1. Pca2_1 Hf0.5Zr0.5O2(001) ferroelectric capacitor with Si-terminated CoSi2(001) electrodes under short-circuit boundary conditions, 8 cation planes thick, ordered alloy, fluorite-type CoSi2 strained to fit the film, abrupt single-domain model, polarization counted from cubic fluorite, with 1/2 O added and 1/2 H added for each outermost cation at its top interface, polarized toward the top interface, at the interface that the polarization points toward: r2SCAN+rVV10 (remark: not checked against measurements; the electrode is strained by up to 5.1%; an electrode reconstructed) N_contacts/A for H(film)–Si(electrode) 3.8 per nm², minimum distance between H in the film and Si in the electrode 1.68 angstrom, average length of interfacial contacts between H atoms of the film and Si atoms of the electrode 1.68 angstrom, N_contacts/A for O(film)–Si(electrode) 11.4 per nm², minimum distance between O in the film and Si in the electrode 1.72 angstrom, average length of interfacial contacts between O atoms of the film and Si atoms of the electrode 1.75 angstrom